gas-phase dissociation Al(OMe)2 → Al(OMe) + OCH3 by ωB97M-V//ωB97X-D3(BJ) (remark: not checked against measurements) → BDE at 0 K 2.47 eV
ZnInGaO$_{4}$ (space group R3m, no. 160), N$_{\mathrm{O}}$ defect, 1 × 10²⁰ cm⁻³ defects of charge -1 on oxygen sites surrounded by 3 Ga and 1 Zn, ordered structural model, phonon scattering by carriers ignored, mean over crystal directions by PBEsol (partly with r2SCAN force constants) + T-matrix and Boltzmann transport (remark: the same calculation in r2SCAN missed its lab check on dopants that give free carriers; the defect's scattering is probably a little low; the real, disordered material conducts heat much less well) → k$_{L}$ (T = 300 K, boundary scattering length 20 nm) 5.29 W/mK, k$_{L}$ (T = 300 K, boundary scattering length 100 nm) 9.43 W/mK, k$_{L}$ (T = 300 K, boundary scattering length 1000 nm) 16.0 W/mK
Y-doped ferroelectric orthorhombic HfO$_{2}$ (Pca2_1, 12.5% of cation sites) with charge-compensating vacancies on 3.12% of the O sites and the dopants successively filling adjacent cation planes perpendicular to the a axis, fully relaxed Hf$_{28}$Y$_{4}$O$_{62}$ supercell by r²SCAN (remark: not checked against measurements) → bulk modulus K (VRH) 213 GPa, Hill average of the shear modulus, μ$_{H}$ 96 GPa
a-Al$_{2}$O$_{3}$ with a surface OH coverage of 7.2 per nm², reaction imidazole → N2C3H3* + H* (by N-H scission), supercell area 1.11 nm², p$_{gas}$ = 10 Pa by transition-state theory on ωB97M-V//r2SCAN+rVV10 (remark: r2SCAN+rVV10 missed its lab check on sticking probabilities; one patch of a glass that a learned potential made; the product can fall back, so it assumes a further step that takes 1 s; the product is barely a minimum; the slab has a lower form; with estimated vibrations) → log10 of the net rate per site in s⁻¹ at 150 °C, for this reaction in the absence of competing ones -21.1, log10 of the net rate per site in s⁻¹ at 250 °C, for this reaction in the absence of competing ones -17.4, log10 of the net rate per site in s⁻¹ at 350 °C, for this reaction in the absence of competing ones -15.9, log10 of the net rate per site in s⁻¹ at 450 °C, for this reaction in the absence of competing ones -15.6
layered hexagonal Al$_{0.67}$Sc$_{0.33}$N doped with 12.5 cat% In, held flat, stress-free, Al$_{26}$Sc$_{16}$In$_{6}$N$_{48}$ SQS supercell, one configuration by r2SCAN+rVV10 → effective coordination number of aluminum 4.4, average bond length of Al 1.979 Å, effective coordination number of scandium 4.8, average bond length of Sc 2.125 Å, effective coordination number of indium 4.9, average bond length of In 2.184 Å
AlCl3 adsorbed on bare tetragonal SrTiO3(001), TiO2-ended, coverage 0.83 per nm², intact by r2SCAN+rVV10 (remark: not checked against measurements; partly dissociated, with a bond stretched by over 18%; the real surface's reconstruction is left out) → adsorption energy with respect to 1/2 Al$_{2}$Cl$_{6}$(g) -3.31 eV
the aqueous cleavage of the Si-O bond of Si(OSiH3)2(OCH3)-OSiH3 (a cluster model of SiO2) by water (helped by H3PO4), 3 further explicit waters, etchant at 1 mol/L, associative path by LC-ωPBE-D3(BJ)/SMD//B3LYP-D4 (remark: this method missed its lab check) → relative Gibbs energy of intermediate 3 (adduct, 25 °C, separated reactants = 0) 62.3 kJ/mol, Gibbs energy of the fourth transition state relative to the separated reactants (Si-O breaks and 3 H transfers, 25 °C) 99.0 kJ/mol, Gibbs free energy of the product complex relative to the separated reactants at 25 °C 38.2 kJ/mol
orthorhombic-phase (100) Hf$_{0.5}$Zr$_{0.5}$O$_{2}$ on top of a-SiO$_{2}$, Zr atom (bonded to 6 O at 2.01 to 2.53 Å; 2.0 Å from the defect's centre; 3.7 Å into the orthorhombic Hf0.5Zr0.5O2 from the interface) at an O vacancy (charge 0; 3.0 Å into the orthorhombic Hf0.5Zr0.5O2 from the interface) in a stack by PBEsol ΔSCF on HSE06 geometries (remark: atoms' shifts narrowly missed their lab check; one small model of the interface; the alloy is an ordered stand-in) → defect-induced shift in the Zr 3d binding energy of the same atom -0.96 eV, initial-state Zr 3d binding energy shift relative to the same atom in the defect-free structure -0.31 eV, Zr 3d chemical shift due to final-state effects, relative to the same atom in the defect-free system -0.65 eV
Al$_{7}$BN$_{8}$ (space group Cm, no. 8), Hf$_{\mathrm{Al}}$ defect, chemically ordered alloy, 4b site, 4 N neighbors, mean bond length 1.90 Å by DD-RSH-CAM (remark: a lower state may be missing; spin-orbit coupling matters here, and is left out; less sure for a partly filled d or f shell; this method missed its lab check) → ε(+/0) − E$_{v}$ 4.32 eV, E$_{c}$ − ε(+/0) 1.60 eV, ε(0/-) − E$_{v}$ 4.68 eV, E$_{c}$ − ε(0/-) 1.23 eV
SiH adsorbed on Ni-terminated δ-Ni$_{2}$Si(100) (axes b < a < c), supercell area of 1.05 nm² by RPBE//rev-vdW-DF2 (remark: not checked against measurements) → E$_{form}$ per adsorbate (mean, 1.0 nm⁻², reference states SiH$_{4}$(g), H$_{2}$(g)) -0.64 eV, E$_{form}$ per adsorbate (mean, 7.6 nm⁻², reference states SiH$_{4}$(g), H$_{2}$(g)) -0.65 eV, E$_{form}$ per adsorbate (mean, 9.6 nm⁻², reference states SiH$_{4}$(g), H$_{2}$(g)) -0.55 eV, E$_{form}$ per adsorbate (mean, 11.5 nm⁻², reference states SiH$_{4}$(g), H$_{2}$(g)) -0.45 eV
coherent epitaxial Pd film on V(110) by r2SCAN+rVV10 (remark: this method missed its lab check on wetting; the slab's magnetism may be an artefact; this method wrongly makes the bulk metal magnetic) → layer 2 addition energy per atom, relative to the equilibrium bulk metal 0.18 eV, layer 3 addition energy per atom, relative to the equilibrium bulk metal 0.16 eV
Pt$_{5}$TlAs (space group P4/mmm, no. 123), cell and coordinates from the r²SCAN meta-GGA by r2SCAN + Boltzmann transport with a constant mean free path (remark: this method missed its lab check; a component's sign depends on the scattering that is assumed; the bands' parts of the mean Hall coefficient nearly cancel, so unequal scattering could change even its sign) → ordinary Hall coefficient for B ∥ a and ω$_{cτ}$ ≪ 1 at 295 K (R$_{H}$ < 0 for electrons) -4.48 ×10⁻¹⁰ m³/C, ordinary Hall coefficient R$_{0}$ in the low-field limit (T = 295 K, H ∥ c, negative for electrons) 26.1 ×10⁻¹⁰ m³/C, direction-averaged ordinary low-field Hall coefficient R$_{H}$ at 295 K (negative for electrons) 5.71 ×10⁻¹⁰ m³/C
substitutional Al on an Ga site with added F near the amorphous Al$_{2}$O$_{3}$/amorphous InGaZnO$_{4}$ interface, 2.2 angstroms inside the InGaZnO$_{4}$ (amorphous) from interface 1 by HSE06 (remark: one site in one model; this method missed its lab check) → one third of the trace of the 17O hyperfine tensor A, atom with the most spin, charge state 0 -44.4 MHz
the gas-phase dissociative ionization e⁻ + VO → V + O⁺ + 2 e⁻ by PBE0-D3(BJ)//ωB97X-D3(BJ) (remark: not checked against measurements; a ground state's spin is unsure) → thermochemical onset at 0 K 20.42 eV
amorphous SiCN:H with a hydrogen content of 39 at.% (simulation cell Si$_{36}$N$_{22}$C$_{28}$H$_{54}$), reaction Si-C + H2S → Si-SH + H-C of one molecule with one Si-C bond, at one 1.89 Å bond picked for a low transition state and for a low product, with the attacked Si bonded to 1 H, 1 N and 2 C, and the leaving C to 1 H and 3 Si at angles of 90°, 110° and 146° to the bond by r2SCAN on r2SCAN+rVV10 geometries (remark: not checked against measurements; the glass is a bond-switching model) → reactant complex energy with respect to the isolated molecule and the empty glass -0.19 eV
gas-phase reaction H2O + cyclo[OSiH2OSiH2] → HOSiH2OSiH2OH, second reactant: a molecular model of a siloxane ring of two Si; surface modeled: silica by transition-state theory with Eckart tunneling on PBE0-D3(BJ)//ωB97X-D3(BJ) (remark: not checked against measurements) → decadic logarithm of the reaction rate constant in cm³ per molecule per second at 100 °C in the high-pressure limit -18.8, decadic logarithm of the reaction rate constant in cm³ per molecule per second at 200 °C in the high-pressure limit -17.5, decadic logarithm of the reaction rate constant in cm³ per molecule per second at 300 °C in the high-pressure limit -16.7, decadic logarithm of the reaction rate constant in cm³ per molecule per second at 400 °C in the high-pressure limit -16.1
native oxide of tungsten, modeled as amorphous WO$_{3}$ with 4.1 OH per nm², reaction O-H* + Ru(tmm)(CO)3 → O-Ru(CO)3(tmm·H)* (Ru(tmm)(CO)3 = tricarbonyl(trimethylenemethane)ruthenium) at a full inhibitor layer of (dimethylamino)trimethylsilane (bound by SiMe3(NMe2) + H* → SiC3H9* + C2H7N; 2.7 per nm²), supercell area 1.46 nm², p$_{gas}$ = 10 Pa by transition-state theory on optB88-vdW//r2SCAN+rVV10 (remark: not checked against measurements; a higher saddle may lie on the way; one patch of a glass that a learned potential made; with estimated vibrations) → Arrhenius E$_{a}$ of the reaction from the adsorbed state at 250 °C 2.87 eV, log k (base 10, k in s⁻¹) for the surface reaction from the adsorbed state at 250 °C -14.6, lg(k$_{rev}$/s⁻¹), T = 250 °C 12.3, log10 of the site-normalized forward reaction rate in s⁻¹ at 250 °C, treating the reaction as irreversible -23.1
Ge(001) with an overlayer of GeO$_{2}$ (model 2), Ge atom (bonded to 3 O at 1.72 to 1.95 Å and 1 Ge at 2.44 Å; 0.0 Å from the defect's centre; 0.2 Å into the amorphous GeO2 from the interface) at a Ge dangling bond (backed by two O and one Ge) (charge +1; 0.2 Å into the amorphous GeO2 from the interface) in a stack by PBEsol ΔSCF on HSE06 geometries (remark: atoms' shifts narrowly missed their lab check; one small model of the interface) → defect-induced shift in the Ge 2p binding energy of the same atom 0.86 eV, initial-state Ge 2p binding energy shift relative to the same atom in the defect-free structure 0.93 eV, Ge 2p chemical shift due to final-state effects, relative to the same atom in the defect-free system -0.07 eV
Si(110) surface with Cl termination, reaction SiH3(g) + Cl* → SiH3Cl(g) (abstraction by a radical) at a surface Si atom, 1.25 nm² supercell by HSE06-D3(BJ)//r2SCAN+rVV10 (remark: not checked against measurements; includes the strain of a crowded layer) → binding energy before reaction (negative if bound) -0.20 eV, overall reaction energy, from separated reactants to separated products -1.03 eV, reaction energy excluding product desorption (separated reactants to adsorbed products) -1.38 eV, energy of desorption of the gaseous product 0.36 eV
Si* + MoBr$_{4}$* → SiBr* + MoBr$_{3}$* on Si-terminated Mo$_{3}$Si(110) by rev-vdW-DF2 (remark: the saddle has no imaginary mode on a rigid slab; the barrier may be too low, as DFT didn't follow the whole path) → Mo-Br bond length in the transition state (breaking bond) 3.81 Å, r(Br···Si) of the newly forming bond in the transition structure 2.80 Å, Q$_{ads}$^TS (Bader, net) -0.96 e, change in forward activation energy on including zero-point energy -0.01 eV
β-Si$_{3}$N$_{4}$, Ti$_{\mathrm{i}}$ defect, total magnetic moment 2 μB for q = 0 and 1 μB for q = -1, metastable configuration at q = -1 by HISS (remark: one charge is never the lowest (negative U); such barriers missed their lab check, and real ones can be far lower) → classical electron capture barrier at charge 0 from the configuration coordinate diagram 0.05 eV, ΔE$_{b}$ for e⁻ capture (Marcus), initial charge state 0 0.06 eV
pristine Ir(111), surface Ir atom (bonded to 9 Ir, and to Ru of the adsorbate; level with the adsorbate-free surface's top heavy atom) beside intact adsorbed RuCp2, areal coverage of 0.98 per square nanometer by RPBE ΔSCF on r2SCAN+rVV10 geometries (remark: its lab check passed, but had no case like this; partly dissociated, with a bond stretched by over 18%; at best metastable, as a reacted form is lower) → binding energy E$_{b}$ of the iridium 4f7/2 level with respect to the Fermi energy after calibration to one experimental line 60.41 eV, Ir 4f7/2 chemical shift referenced to the substrate's own Ir 4f7/2 line -0.40 eV
gas-phase dissociative ionization e⁻ + GeCl3(dmae) → GeCl2(dmae) + Cl⁺ + 2 e⁻, dmae: 2-dimethylaminoethoxo by r2SCAN-D4//ωB97X-D3(BJ) (remark: not checked against measurements) → thermochemical onset at 0 K 16.48 eV
WF6 adsorbed on bare cubic TaN(100), distorted, coverage 0.65 per nm², intact by r2SCAN+rVV10 (remark: a lower magnetic state wasn't used; the thin slab distorts; the surface is metastable, as it has a lower form; a bond of the surface opens) → shortest W_ads–Ta_surf bond distance 2.56 Å, shortest F_ads–Ta_surf bond distance 2.08 Å, shortest W_ads–N_surf bond distance 2.20 Å, largest change in tungsten-fluorine bond length on adsorption 0.320 Å
free pair of neutral yttrium and mercury atoms, energies in the center-of-mass system, classical scattering by the repulsive branch of the lowest state identified by scalar-relativistic r2SCAN (remark: not checked against measurements) → momentum-transfer cross section at 100 eV 5.43 Å², momentum-transfer cross section at 300 eV 3.48 Å², momentum-transfer cross section at 1000 eV 2.01 Å², momentum-transfer cross section at 3000 eV 1.11 Å²
W_Ni in NiSi(010) (Ni/Si-terminated, site depth 1.6 Å), axis convention b < a < c by RPBE on rescaled rev-vdW-DF2 geometries (remark: the same calculation in rev-vdW-DF2 missed its lab check on pure metals) → W-for-Ni substitutional energy E$_{subst}$ (reference states: pure solid W, pure ferromagnetic solid Ni) 1.49 eV, energy change on moving the impurity to this site from an equivalent site 5.0 Å below the surface -0.56 eV
amorphous In-Ga oxide (In:Ga = 1:1), O atom (bonded to 2 In and 1 Ga; 2.80 Å from the defect) at an O vacancy holding one H (charge -1; as H on metal; the missing O was bonded to 1 In and 2 Ga; nearest metals Ga at 1.9 Å, Ga at 2.1 Å, In at 2.2 Å, In at 3.5 Å and Ga at 3.7 Å) by r²SCAN (remark: not checked against measurements; a learned potential made the glass; metals trap two of the electrons, and in HSE06 such forms are almost never as stable as charge +1; without the cell's charged background, about 0.2 eV higher per unit of positive charge; with the core hole its sign may differ) → ΔE$_{B}$(O 1s, initial state) with respect to the pristine-film O average -0.27 eV, O 1s binding energy shift without final-state effects, relative to the same atom in the absence of the defect -0.12 eV
4H-SiC, I$_{\mathrm{C}}$ defect, 4H, hexagonal carbon site, +3 charge state, defect density 1e20 cm⁻³, electron-phonon scattering neglected, relaxation time approximation at 300 K by r2SCAN + T-matrix and Boltzmann transport (remark: this method missed its lab check on dopants that give free carriers; the defect's scattering is probably a little low) → vibrational frequency below which modes carry 50% of the phonon heat flux 2.6 THz, phonon mean free path ℓ at which the normalised accumulated κ is 50% 810 nm
the aqueous half-reaction [Ru(NH3)4(H2O)2]³⁺ + e⁻ ⇌ [Ru(NH3)4(H2O)2]²⁺ by r2SCAN-D4/SMD//B3LYP-D4 with 12 explicit outer waters (remark: the method's mean absolute error on like measurements is 0.30 V) → standard half-cell reduction potential versus SHE -0.21 V
free pair of neutral xenon and platinum atoms, lowest state found, φ defined by V(r) = (Z_1Z_2e²/4πε_0r)φ(r) by scalar-relativistic r2SCAN (remark: not checked against measurements) → screening function at r = 0.9 Å 0.00808, screening function at r = 1 Å 0.00568, screening function at r = 1.1 Å 0.00396
gas-phase reaction SiCl(CH3)3 + Si(OH)(OSiH3)3 → Si(OH)(CH3)3 + SiCl(OSiH3)3, second reactant: a molecular model of a lone silanol; surface modeled: silica by ωB97M-V//ωB97X-D3(BJ) (remark: not checked against measurements; a lower saddle may exist) → ΔH‡(298 K) relative to separated reactants on the singlet surface 89.7 kJ/mol
gas-phase oxidative-addition TS for RhCl(CO)$_{2}$ + CH$_{4}$ → RhH(CH$_{3}$)Cl(CO)$_{2}$, along the singlet reaction coordinate by ωB97X-D3(BJ) → distance between the C and H atoms of the bond being broken 1.77 Å, Mayer bond order of the breaking C–H bond 0.22, bond-forming Rh···C distance 2.09 Å, Mayer bond order (MBO) of the Rh–C bond being formed 0.77, bond-forming Rh···H distance 1.53 Å, Mayer bond order (MBO) of the Rh–H bond being formed 0.79